KLi2Sb (space group R3m, #160) by BLYP => electron effective mass 0.20 m₀
Al3B2P3As2 (space group R3m, #160), biaxial ε∥ = -0.75%, (0001) plane by HSEsol => lowest Γ-point phonon frequency excluding acoustic modes (imaginary reported as negative) 66.20 cm⁻¹
AgSnSb2 (space group Cmmm, #65) by mBEEF => V/N 26 Å³ per atom
CsRbInGaO4 (space group I-4, #82) by r2SCAN => static k value 11
NaGaAs (space group C2/m, #12), biaxial ε∥ = -1%, (001) plane by HSE06 => V/N 23 Å³ per atom
In3Al2P2Sb3 (space group R3m), -1.5% uniaxial strain along [1-100] by HSEsol => V/N 28 Å³ per atom
NaAgMgSiTe4 (space group I-4, #82) by PBEsol (remark: doubtful) => electron effective mass 0.68 m₀
In2GaAl2N5 (space group R3m, #160), +2% [1-100] uniaxial strain by r2SCAN => calculated bandgap energy 1.1 eV
Rh4As4Se3S (space group Cm, #8) by r2SCAN => average distance d_avg from S to the 4 nearest atoms 2.441 Å, average distance d_avg from Se to the 4 nearest atoms 2.488 Å
Au3Cu (space group Pm-3m, #221), [110]–[001] shear strain: +2.4% by r2SCAN => lowest Γ-point phonon frequency excluding acoustic modes (imaginary reported as negative) 75.78 cm⁻¹
TiMnAlGa (space group I4/mmm, #139) by r2SCAN => density of states within about 0.4 eV of the Fermi energy 0.632 states/eV per atom, spin polarisation of the electronic states near the Fermi level -20.34 %, maximum spin magnetic moment on a single atom 3.421 μ_B
YMn2In (space group R3m, #160) by MACE-MPA-0 (machine-learned potential) => VRH shear modulus G 40.61 GPa, Young's modulus (Voigt–Reuss–Hill average) 104.0 GPa, elastic tensor component C11 136.0 GPa, elastic tensor component C12 61.82 GPa, elastic tensor component C13 50.23 GPa, elastic tensor component C33 116.4 GPa
LaAlGe2 (space group P-3m1, #164) by r2SCAN => formation energy -0.6 eV per atom
MgHgTe2 (space group P-4m2, #115), +1% equibiaxial strain in (001), other strain components zero by HSE06 (remark: without LO-TO splitting) => highest-frequency Γ mode without LO–TO splitting 243 cm⁻¹
LuScTe2BrCl (space group Pmm2, #25), biaxial ε∥ = -3%, (001) plane by HSE06+D3 => maximum first-shell Lu–neighbour separation r_max 3.004 Å, (001) out-of-plane strain 1.442 %
ZrZnAl2 (space group P4/mmm), on the lattice of ZrAuAl2 by LDA (VWN) => density of states within about 0.2 eV of the Fermi energy 0.260 states/eV per atom